Simulation summary

r2SCAN+rVV10 predicts that Te on S's site beside a vacancy of S across the layer in free-standing monolayer 2H-WS2 (remark: not checked against measurements) has a binding energy (positive if they attract) (between neutral defects) of -0.11 eV.